Computed values

Na<sub>3</sub>PS<sub>3</sub> (space group R3m) | r²SCAN (remark: doubtful) | hole effective mass m<sub>h</sub>* harmonically averaged over directions: 0.867 m₀
RbTlAu<sub>2</sub>I<sub>4</sub> (rubidium thallium gold iodide) (space group I222) | rev-vdW-DF2 | E<sub>f</sub>: -0.77 eV/atom
Al<sub>7</sub>InN<sub>5</sub>P<sub>3</sub> (space group Pm) | TM (remark: doubtful: the gap is so narrow that the bands may be inverted) | electron effective mass: 0.30 m₀
Au<sub>4</sub>K<sub>4</sub>SeS<sub>3</sub> (space group Pm) | GGA-PBEsol (remark: doubtful) | hole effective mass m<sub>h</sub>* harmonically averaged over directions: 1.003 m₀